DFT results

GGA-PBEsol run on orthorhombic Mg6ZnO7 [Immm] finished: arithmetic mean of the Voigt and Reuss shear moduli = 116.3 GPa, E_VRH = 282.3 GPa, Poisson's ratio ν_H in the Hill approximation = 0.214, isotropic aggregate V_P = 8.848 km/s, polycrystalline transverse sound velocity = 5.337 km/s
PET-MAD-S 1.6+D3(BJ) (machine-learned potential) run on trigonal Mg2In2Se5 [P-3m1] finished: arithmetic mean of the Voigt and Reuss shear moduli = 18.37 GPa, E_VRH = 47.96 GPa, elastic stiffness constant C11 = 82.02 GPa, elastic stiffness constant C12 = 35.97 GPa, elastic stiffness constant C13 = 16.74 GPa, elastic stiffness constant C33 = 70.94 GPa
MACE-MPA-0 (machine-learned potential) run on MnFeCo2Ni8 [Fmm2] finished: arithmetic mean of the Voigt and Reuss shear moduli = 98.21 GPa, E_VRH = 252.1 GPa, highest phonon frequency at q = 0 for the cell used in the calculation = 281.0 cm⁻¹, alloy formation enthalpy from the Pmm2 parent compounds FeCoNi4 and MnCoNi4 = -1.921 meV atom⁻¹, Poisson's ratio ν_H in the Hill approximation = 0.283, isotropic aggregate V_P = 6.130 km/s
SevenNet-0 (machine-learned potential) run on rhombohedral ZrSiC2 [R3m] (remark: doubtful: the cell is unstable against strain in DFT) finished: arithmetic mean of the Voigt and Reuss shear moduli = 55.73 GPa, E_VRH = 151.2 GPa, elastic stiffness constant C11 = 294.6 GPa, elastic stiffness constant C12 = 132.6 GPa, elastic stiffness constant C13 = 115.4 GPa, elastic stiffness constant C33 = 266.8 GPa
EAM (force field) run on tetragonal MgAg2Cu [I4/mmm] finished: arithmetic mean of the Voigt and Reuss shear moduli = 18.75 GPa, E_VRH = 52.93 GPa, elastic stiffness constant C11 = 108.5 GPa, elastic stiffness constant C12 = 104.2 GPa, elastic stiffness constant C13 = 88.13 GPa, elastic stiffness constant C33 = 117.0 GPa
PET-OMAD-S (machine-learned potential) run on orthorhombic SrAgGa [Imm2] finished: arithmetic mean of the Voigt and Reuss shear moduli = 20.36 GPa, E_VRH = 53.41 GPa, Poisson's ratio ν_H in the Hill approximation = 0.312, isotropic aggregate V_P = 3.455 km/s, polycrystalline transverse sound velocity = 1.806 km/s, θ_D^el = 210.0 K
PET-OMAD-S (machine-learned potential) run on tetragonal YHf2Rh3 [P4/mmm] finished: arithmetic mean of the Voigt and Reuss shear moduli = 37.17 GPa, E_VRH = 102.3 GPa, elastic stiffness constant C11 = 174.9 GPa, elastic stiffness constant C12 = 135.2 GPa, elastic stiffness constant C13 = 109.5 GPa, elastic stiffness constant C33 = 188.0 GPa
PET-OMAD-S (machine-learned potential) run on tetragonal W5NbAl2 [P-4m2] finished: arithmetic mean of the Voigt and Reuss shear moduli = 116.0 GPa, E_VRH = 297.6 GPa, elastic stiffness constant C11 = 445.9 GPa, elastic stiffness constant C12 = 121.9 GPa, elastic stiffness constant C13 = 124.3 GPa, elastic stiffness constant C33 = 426.3 GPa
PET-MAD-S 1.6 (machine-learned potential) run on monoclinic Cu2Ga4As2Se3S [C2] finished: arithmetic mean of the Voigt and Reuss shear moduli = 33.28 GPa, E_VRH = 85.27 GPa, highest phonon frequency at q = 0 for the cell used in the calculation = 302.5 cm⁻¹, alloy formation enthalpy from the I-4m2 parent compounds CuGa2AsSe2 and CuGa2AsS2 = 0.252 meV atom⁻¹, Poisson's ratio ν_H in the Hill approximation = 0.281, isotropic aggregate V_P = 4.558 km/s
GGA-PBEsol run on Rb4TeSe [P4/mmm] finished: arithmetic mean of the Voigt and Reuss shear moduli = 6.29 GPa, E_VRH = 16.39 GPa, elastic stiffness constant C11 = 21.92 GPa, elastic stiffness constant C12 = 10.43 GPa, elastic stiffness constant C13 = 9.12 GPa
MACE-MPA-0 (machine-learned potential) run on rhombohedral In5N2P2As [R3m] finished: arithmetic mean of the Voigt and Reuss shear moduli = 25.96 GPa, E_VRH = 69.24 GPa, elastic stiffness constant C11 = 110.5 GPa, elastic stiffness constant C12 = 48.77 GPa, elastic stiffness constant C13 = 46.63 GPa, elastic stiffness constant C33 = 120.0 GPa
MACE-MPA-0 (machine-learned potential) run on trigonal Ta4NbVC3 [P3m1] finished: arithmetic mean of the Voigt and Reuss shear moduli = 105.8 GPa, E_VRH = 279.5 GPa, elastic stiffness constant C11 = 449.4 GPa, elastic stiffness constant C12 = 160.0 GPa, elastic stiffness constant C13 = 168.5 GPa, elastic stiffness constant C33 = 452.9 GPa
GGA-PBEsol run on CdI2Cl [C2] finished: arithmetic mean of the Voigt and Reuss shear moduli = 2.32 GPa, E_VRH = 6.03 GPa, highest phonon frequency at q = 0 for the cell used in the calculation = 236.3 cm⁻¹, Poisson's ratio ν_H in the Hill approximation = 0.300, isotropic aggregate V_P = 1.394 km/s, polycrystalline transverse sound velocity = 0.745 km/s
LDA run on Cd2Hg2SeTe3 [Pmm2] finished: arithmetic mean of the Voigt and Reuss shear moduli = 14.80 GPa, E_VRH = 40.33 GPa, Poisson's ratio ν_H in the Hill approximation = 0.362, isotropic aggregate V_P = 3.100 km/s, polycrystalline transverse sound velocity = 1.440 km/s, θ_D^el = 152.7 K
GGA-PBEsol run on Cs5HBr4 [C2/m] finished: arithmetic mean of the Voigt and Reuss shear moduli = 5.59 GPa, E_VRH = 14.30 GPa, highest phonon frequency at q = 0 for the cell used in the calculation = 443.5 cm⁻¹, Poisson's ratio ν_H in the Hill approximation = 0.279, isotropic aggregate V_P = 2.208 km/s, polycrystalline transverse sound velocity = 1.221 km/s
PBE0 run on tetragonal LiNaGa2S4 [I-4] finished: arithmetic mean of the Voigt and Reuss shear moduli = 17.87 GPa, E_VRH = 47.23 GPa, elastic stiffness constant C11 = 72.17 GPa, elastic stiffness constant C12 = 29.10 GPa, elastic stiffness constant C13 = 38.33 GPa, elastic stiffness constant C33 = 46.60 GPa
PET-OMAD-S (machine-learned potential) run on orthorhombic Sc2AlN3 [Pmmn] finished: arithmetic mean of the Voigt and Reuss shear moduli = 153.3 GPa, E_VRH = 372.0 GPa, Poisson's ratio ν_H in the Hill approximation = 0.213, isotropic aggregate V_P = 9.894 km/s, polycrystalline transverse sound velocity = 5.972 km/s, θ_D^el = 905.4 K
PET-OMAD-S+D3(BJ) (machine-learned potential) run on wurtzite-kesterite AZTS finished: arithmetic mean of the Voigt and Reuss shear moduli = 14.68 GPa, E_VRH = 41.10 GPa, Poisson's ratio ν_H in the Hill approximation = 0.400, isotropic aggregate V_P = 4.166 km/s, polycrystalline transverse sound velocity = 1.700 km/s, θ_D^el = 205.8 K
PET-OMat-S (machine-learned potential) run on V6AlZn [Amm2] finished: arithmetic mean of the Voigt and Reuss shear moduli = 57.48 GPa, E_VRH = 153.4 GPa, Poisson's ratio ν_H in the Hill approximation = 0.334, isotropic aggregate V_P = 6.207 km/s, polycrystalline transverse sound velocity = 3.096 km/s, θ_D^el = 431.4 K
GGA-PBEsol run on tetragonal CsRbHfBr6 [I-4] finished: arithmetic mean of the Voigt and Reuss shear moduli = 6.32 GPa, E_VRH = 16.08 GPa, highest phonon frequency at q = 0 for the cell used in the calculation = 199.5 cm⁻¹, alloy formation enthalpy from the I4/m parent compounds Rb2HfBr6 and Cs2HfBr6 = 1.069 meV atom⁻¹, Poisson's ratio ν_H in the Hill approximation = 0.271, isotropic aggregate V_P = 2.057 km/s
PET-MAD-S 1.6 (machine-learned potential) run on orthorhombic Cs4Au2PAs [Amm2] finished: arithmetic mean of the Voigt and Reuss shear moduli = 6.63 GPa, E_VRH = 17.65 GPa, highest phonon frequency at q = 0 for the cell used in the calculation = 281.6 cm⁻¹, Poisson's ratio ν_H in the Hill approximation = 0.332, isotropic aggregate V_P = 2.110 km/s, polycrystalline transverse sound velocity = 1.058 km/s
PET-OMAD-S (machine-learned potential) run on GaB2Sb3 [P3m1] finished: arithmetic mean of the Voigt and Reuss shear moduli = 39.41 GPa, E_VRH = 101.1 GPa, elastic stiffness constant C11 = 131.1 GPa, elastic stiffness constant C12 = 43.68 GPa, elastic stiffness constant C13 = 46.26 GPa, elastic stiffness constant C33 = 167.2 GPa
PET-MAD-S 1.6 (machine-learned potential) run on cubic Li7P [Fm-3m] finished: arithmetic mean of the Voigt and Reuss shear moduli = 13.52 GPa, E_VRH = 34.80 GPa, elastic stiffness constant C11 = 36.60 GPa, elastic stiffness constant C12 = 22.58 GPa, elastic stiffness constant C44 = 20.93 GPa, Poisson's ratio ν_H in the Hill approximation = 0.287
PET-OMat-S (machine-learned potential) run on tetragonal NbPdZn2 [P4/mmm] finished: arithmetic mean of the Voigt and Reuss shear moduli = 43.92 GPa, E_VRH = 119.2 GPa, elastic stiffness constant C11 = 197.7 GPa, elastic stiffness constant C12 = 97.80 GPa, elastic stiffness constant C13 = 131.2 GPa, elastic stiffness constant C33 = 141.8 GPa